A surface Mo atom (bonded to 10 Mo, and to 2 C and Mo of the adsorbate; 0.2 Å above the adsorbate-free surface's top heavy atom; one of 2 alike) beside intact adsorbed Mo(C6H6)2 on clean Mo(110) surface (surface coverage 0.89 nm⁻²) was studied in PBEsol ΔSCF on r2SCAN+rVV10 geometries (remark: its lab check passed, but had no case like this; partly dissociated, with a bond stretched by over 18%; at best metastable, as a reacted form is lower), where its Mo 3d5/2 binding energy (referenced to the Fermi level, calibrated to one measured line) equals 227.84 eV and its ΔEB(Mo 3d5/2) relative to the substrate line equals -0.05 eV.

An O atom (bonded to 4 In; 3.42 Å from the defect) at an O vacancy (charge +2; the missing O was bonded to 3 In and 1 Ga; nearest metals In at 2.4 Å, In at 2.4 Å, In at 2.7 Å, Ga at 3.0 Å and Ga at 3.5 Å) in amorphous In-Ga oxide (In:Ga = 3:1) was studied in HSE06 on r2SCAN geometries (remark: such values missed their lab check; a learned potential made the glass; includes a lasting rearrangement of the glass), where its NQCC C_Q for ¹⁷O equals -2.23 MHz.

Within r²SCAN, an O vacancy near the interface of monoclinic HfO₂(001) on amorphous SiO₂ (in monoclinic HfO₂, 3.5 Å from interface 2, at a 3-Hf coordinated site) (remark: one site in one model; one charge is only metastable; the same calculation in HSE06 missed its lab check) is found to have a -1/-2 transition energy with respect to the valence-band top of monoclinic HfO₂ of 4.62 eV.

An O atom (bonded to 2 Ga and 1 Zn; 3.30 Å from the defect) at an O vacancy holding one H (charge +1; as H on metal; the missing O was bonded to 1 In, 1 Ga and 2 Zn; nearest metals Ga at 1.9 Å, Zn at 2.0 Å, In at 2.5 Å, Zn at 2.6 Å and Zn at 3.3 Å) in amorphous indium gallium zinc oxide with an atomic ratio of In:Ga:Zn = 1:1:4 was studied in LAK on r2SCAN geometries (remark: such values missed their lab check; a learned potential made the glass), where its NQCC C_Q for ¹⁷O equals 4.19 MHz.

the gas-phase reaction RhCp(CO)(PH3) → RhCp(CO) + PH3 was studied in PBE0-D3(BJ) (remark: not checked against measurements; a ground state's spin is unsure), where its bond dissociation enthalpy, ΔH_298 equals 204.1 kJ mol⁻¹ and its ΔS of reaction at T = 298 K and p = 1 bar equals 155 J/(mol K).

Within PBE0-D3(BJ)/SMD//B3LYP-D4 with 12 explicit outer waters, the aqueous equilibrium C3H5N2⁺ ⇌ C3H4N2 + H⁺ (ligand, in any protonation state: imidazole) (remark: the method's mean absolute error on like measurements is 1.6 log units) is found to have an acidity constant pK_a at 25 °C of 5.4.

Within HSE06 on r2SCAN geometries, an O atom (bonded to 4 Zn at 1.92 to 2.01 Å) in amorphous oxide of In and Zn in the atomic ratio 1:2 (quenched sample no. 2, free of defects) (remark: such values missed their lab check; a learned potential made the glass) is found to have a NQCC C_Q for ¹⁷O of 2.25 MHz.

Within r2SCAN ΔSCF, an O atom (of a hydroxyl; neighbours Zn at 1.97 Å (which has 4 O), In at 2.15 Å (5 O); H at 0.970 Å; 0.97 Å from the defect) at interstitial H (charge +1; as a hydroxyl; nearest metals Zn at 2.5 Å, In at 2.5 Å, Zn at 2.8 Å, In at 2.8 Å and Zn at 2.8 Å) in amorphous In-Ga-Zn oxide (In:Ga:Zn = 1:3:6) (remark: a learned potential made the glass; without the cell's charged background, about 0.2 eV higher per unit of positive charge) is found to have an O 1s core-level shift (CLS) from the mean O binding energy in the pristine film of 0.86 eV.

Within PBE0-D3(BJ)//ωB97X-D3(BJ), the gas-phase DEA channel SiCl₃(NH₃) + e⁻ → SiCl₂(NH₃)⁻ (as loosely bound fragments) + Cl (remark: not checked against measurements) is found to have a thermochemical threshold Eth(0 K) of 1.78 eV.

Within HSE, tin at the phosphorus position (Sn_{P}) in c-BP (remark: unreliable, as a larger cell changes the relaxation energy greatly; not checked against measurements) is found to have an avg. phonon energy (e⁻ capture at q = 0) of 84 meV.

the Σ33 (441)[1-10] symmetric tilt grain boundary in CsCl-type RuAl was studied in r2SCAN + Landauer transport (remark: this method missed its lab check on pure metals' clean boundaries), where its specific resistance (resistance × area) equals 0.811 fΩ m², its average reflection probability R equals 52.6 % and its area-normalised Landauer conductance, G/A equals 0.6487 ×10¹⁵ S/m².

Within HSE06 ΔSCF on r2SCAN+rVV10 geometries, a C atom (bonded to 3 H and Si; one of 2 alike) of intact adsorbed SiMe2(NMe2)2 on amorphous InGaZnO₄ bearing 6.9 OH groups per square nanometer (surface coverage 0.86 nm⁻²) (remark: its lab check passed, but had no case like this; one small patch, and a learned potential made the glass; the surface is metastable, as it has a lower form; a bond of the surface opens) is found to have a C 1s binding energy (referenced to the vacuum level of the adsorbate-free surface, calibrated to one measured line) of 289.15 eV.

Within PBE0-D3(BJ), the gas-phase reaction AuMe3(PEt3) → AuMe3 + PEt3 is found to have an initial-state Au-P bond length for the ligand that is lost of 2.337 Å, a total Wiberg-Mayer bond order to the leaving ligand of 0.40, a reciprocal of the compliance constant of the bond that breaks of 160 N/m, a net Bader charge on the leaving group in the reactant of 0.41 e and an electronic dissociation energy to unrelaxed fragments of 222 kJ mol⁻¹.

the elementary step SiH₂OCH(CH₂N(CH₃)₂)(CH₃)* → SiHOCH(CH₂N(CH₃)₂)(CH₃)* + H* on NiSi(111) with mixed Ni/Si termination was studied in r2SCAN+rVV10//rev-vdW-DF2 (remark: not checked against measurements; the surface itself rearranges), where its reaction energy with each species adsorbed separately equals -0.62 eV.

Within r2SCAN molecular dynamics, the recoil ejection of N from the surface of bare β-Si3N4(10-10) (outermost N atom with 2 N-Si bonds to the surface, 10.2 eV recoil along the outward surface normal, 1.32 nm² cell, 0 K, single trajectory) is found to have a force on nitrogen directed back towards the surface at 4.73 fs of 7.41 eV/Å, a force on nitrogen directed back towards the surface at 10.7 fs of 2.94 eV/Å, a force on nitrogen directed back towards the surface at 17.01 fs of 2.24 eV/Å, a force on nitrogen directed back towards the surface at 25.98 fs of 1.37 eV/Å, a force on nitrogen directed back towards the surface at 36.37 fs of 0.88 eV/Å and a force on nitrogen directed back towards the surface at 48.01 fs of 0.51 eV/Å.

Within rev-vdW-DF2, Ti(CH3CH(CH3)O)3 adsorbed on Si-terminated C54-TiSi2(111) (remark: this method missed its lab check) is found to have an E_f (vs. Ti(s), CH₄(g), H₂O(g), H₂(g)) of 1.27 eV.